{"formula": "gas-phase dissociative electron attachment e⁻ + Hnacnac → CH3NHC(CH2)CHC(CH3)NCH3⁻ + H", "case": "parent molecule: N,N'-dimethyl-2,4-pentanediimine (enamine)", "xc": "B2GP-PLYP-D3(BJ)//ωB97X-D3(BJ)", "remark": "not checked against measurements", "thermodynamic energy threshold E_thr at 0 K [eV]": 2.42}
{"formula": "gaseous LaCl2(NEtMe)", "case": "name: dichloro(ethylmethylamido)lanthanum", "xc": "ωB97X-D3(BJ)", "distance from central La to ligand Cl [Å]": 2.630, "R_La–N [Å]": 2.248, "angle subtended at La by two Cl atoms [degrees]": 123, "Cl-La-N bond angle (min.) [degrees]": 115, "largest angle subtended at La by Cl and N [degrees]": 122}
{"formula": "ZrCp(NMe2)3 adsorbed on hydroxylated monoclinic HfO2(-111), with 2.3 terminal OH, 2.3 bridging OH and 2.3 H2O per nm²", "case": "coverage 0.76 per nm², intact", "xc": "r2SCAN+rVV10", "remark": "not checked against measurements", "adsorption energy (negative if bound) [eV]": -1.05}
{"formula": "short-circuited Zr(0001)/wurtzite GaN(0001)/Zr(0001) capacitor", "case": "8 cation planes thick, hcp Zr strained to fit the film, single domain", "xc": "r2SCAN+rVV10", "remark": "not checked against measurements; an electrode reconstructed; an interface reacted", "Ez in the film (+z along the out-of-plane polarization) [MV/cm]": 7.3}
{"formula": "pristine Mo(110) surface", "case": "reaction Br* + H* → HBr (ligand's removal by adsorbed hydrogen; following HBr → Br* + H*), 1.12 nm² supercell", "xc": "r2SCAN+rVV10", "remark": "not checked against measurements; no saddle was found", "activation energy Ea [eV]": 3.35}
{"formula": "Si(001)/SiO2/ZrO2 stack on the silicon substrate", "case": "interface 2, the first interface of SiO2 with ZrO2", "xc": "HSE06", "remark": "one small model of the interface; this method missed its lab check", "VBM of a-SiO2 referenced to the VBM of a-ZrO2 [eV]": -0.38, "CBO, CBM of a-ZrO2 minus CBM of a-SiO2 [eV]": -2.03}
{"formula": "interstitial Sb atom in amorphous hydrogenated silicon carbonitride, a-SiCN:H, containing 39 at.% H", "case": "averaged over the lowest-energy site in each cell", "xc": "PBEsol on r2SCAN geometries", "remark": "not checked against measurements; the glass is a bond-switching model; inside a band", "charge-state transition level (+2/+3) referenced to the VBM [eV]": -0.66, "charge-state transition level (+1/+2) referenced to the VBM [eV]": -0.20}
{"formula": "reaction BOBr(g) + e⁻ → BO⁻(g) + Br(g)", "xc": "CCSD(T)//ωB97X-D3(BJ)", "remark": "not checked against measurements", "thermodynamic energy threshold E_thr at 0 K [eV]": 1.78}
{"formula": "bixbyite indium sesquioxide", "sg": "Ia-3", "case": "In-site vacancy (V_In), 6-fold O-coordinated In site, mean distance 2.19 Å, total magnetic moment 0 μB for q = -1 and 1 μB for q = -2, metastable configuration for q = -1", "xc": "r2SCAN", "remark": "one charge is never the lowest (negative U); a lower electronic state was found; less sure for a partly filled level", "mass-weighted atomic displacement between the relaxed -1 and -2 charge states [amu^½ Å]": 1.25, "largest single-atom relaxation between charge states -1 and -2 [Å]": 0.06}
{"formula": "the gas-phase dissociative electron attachment e⁻ + POF3 → POF2⁻ + F", "xc": "CCSD(T)//ωB97X-D3(BJ)", "remark": "not checked against measurements", "thermodynamic energy threshold E_thr at 0 K [eV]": 2.84}
{"formula": "Y-doped wurtzite GaN with Y on 8.33% of cation sites", "case": "(0001) film, εxx = εyy = +2%, single SQS cell (Ga44Y4N48)", "xc": "r2SCAN+rVV10", "remark": "not checked against measurements", "unit-cell dimension a [Å]": 3.296, "lattice parameter c [Å]": 5.143}
{"formula": "Si0.5Ge0.5(100)-(2×1) slab with every dimer atom bonded to a single F", "case": "etch step (*Si)2(*SiF)GeF + F(g) → (*Si)2GeF2 + *SiF• (F• breaking the Ge-Si dimer bond, from the Ge side), Ge site, starting bonds (Å): F 1.74, Si 2.40, Si 2.41, Si 2.46, cell 1.22 nm²", "xc": "HSE06-D3(BJ)//r2SCAN+rVV10 with a ωB97M-V cluster correction", "remark": "r2SCAN+rVV10 missed its lab check on barriers; a barrierless path may exist; its electronic state is in doubt; one random arrangement of the alloy; semilocal DFT tends to lower or remove radicals' barriers", "transition state energy with respect to the separated reactants [eV]": -2.36, "Ea,rev [eV]": 0.67}